Calculated properties

Q: What does r2SCAN+rVV10 give for benzotriazole adsorbed on bare Mo(110) (1.12 nm² cell)?
A: The change in the cell's dipole moment on adsorption (positive if its positive end points outward) is 0.55 e Å, the change in work function on adsorption is -0.93 eV, the zero-point correction to the adsorption energy is -0.13 eV and the harmonic entropy of adsorption (250 °C, 1 bar) is -218 J/(mol K).

Task: estimate the r2SCAN+rVV10 result for H2O adsorbed on a full inhibitor layer of acetic acid (bound by AcOH + OH* → C2H3O2* + H2O; 0.7 per nm²) on methylated amorphous SiO2 (a model of SiOCH), with 2.8 Si-CH3 and 1.4 OH per nm² (1.45 nm² cell) (remark: one patch of a glass that a learned potential made; the slab may have a lower form).
Answer: change in the cell's dipole moment on adsorption (positive if its positive end points outward) -0.19 e Å, zero-point correction to the adsorption energy 0.09 eV and harmonic entropy of adsorption (250 °C, 1 bar) -127 J/(mol K)

Task: estimate the r2SCAN+rVV10 result for (1,3-cyclohexadiene)(p-cymene)ruthenium adsorbed on bare Ru(0001) (1.01 nm² cell) (remark: crowded by its periodic images; the adsorbed molecule has a nearly broken bond).
Answer: change in the cell's dipole moment on adsorption (positive if its positive end points outward) 0.93 e Å, change in work function on adsorption -1.71 eV, zero-point correction to the adsorption energy -0.19 eV and harmonic entropy of adsorption (250 °C, 1 bar) -219 J/(mol K)

Q: What does r2SCAN+rVV10 give for (tert-butylimido)tris(dimethylamido)tantalum adsorbed on a-Si3N4 with 4.3 NH2/nm² and 4.3 NH/nm² (surface cell area 1.16 nm²) (remark: crowded by its periodic images; one patch of a glass that a learned potential made; the slab has a lower form)?
A: The change in the cell's dipole moment on adsorption (positive if its positive end points outward) is -0.17 e Å, the zero-point correction to the adsorption energy is 0.03 eV and the harmonic entropy of adsorption (250 °C, 1 bar) is -219 J/(mol K).

Q: What does r2SCAN+rVV10 give for isopropanol adsorbed on amorphous Al2O3 with 7.2 OH per nm² (1.11 nm² cell) (remark: one patch of a glass that a learned potential made; the slab has a lower form)?
A: The change in the cell's dipole moment on adsorption (positive if its positive end points outward) is 0.46 e Å, the zero-point correction to the adsorption energy is 0.07 eV and the harmonic entropy of adsorption (250 °C, 1 bar) is -172 J/(mol K).

Task: estimate the r2SCAN+rVV10 result for isopropanol adsorbed on pristine W(110) (surface cell area 1.13 nm²).
Answer: change in the cell's dipole moment on adsorption (positive if its positive end points outward) 0.68 e Å, change in work function on adsorption -1.10 eV, zero-point correction to the adsorption energy 0.01 eV and harmonic entropy of adsorption (250 °C, 1 bar) -154 J/(mol K)

Task: estimate the r2SCAN+rVV10 result for trimethylgallium adsorbed on bare TiN(100) (1.16 nm² cell).
Answer: change in the cell's dipole moment on adsorption (positive if its positive end points outward) -0.14 e Å, change in work function on adsorption 0.19 eV, zero-point correction to the adsorption energy 0.06 eV and harmonic entropy of adsorption (250 °C, 1 bar) -206 J/(mol K)

Q: What does r2SCAN+rVV10 give for bis(2,4-dimethylpentadienyl)ruthenium adsorbed on OH-terminated amorphous HfO2 (6.7 OH nm⁻²) (surface cell area 1.19 nm²) (remark: one patch of a glass that a learned potential made)?
A: The change in the cell's dipole moment on adsorption (positive if its positive end points outward) is 0.19 e Å, the zero-point correction to the adsorption energy is 0.04 eV and the harmonic entropy of adsorption (250 °C, 1 bar) is -190 J/(mol K).

Q: What does r2SCAN+rVV10 give for CF3COOH adsorbed on pristine Cu(111) (surface cell area 0.88 nm²)?
A: The change in the cell's dipole moment on adsorption (positive if its positive end points outward) is 0.02 e Å, the change in work function on adsorption is -0.03 eV, the zero-point correction to the adsorption energy is -0.01 eV and the harmonic entropy of adsorption (250 °C, 1 bar) is -167 J/(mol K).

Task: estimate the r2SCAN+rVV10 result for pyridine adsorbed on OH-terminated a-WO3 (4.1 OH/nm²) as a model for tungsten native oxide (surface cell area 1.46 nm²) (remark: one patch of a glass that a learned potential made).
Answer: change in the cell's dipole moment on adsorption (positive if its positive end points outward) 0.59 e Å, zero-point correction to the adsorption energy 0.07 eV and harmonic entropy of adsorption (250 °C, 1 bar) -175 J/(mol K)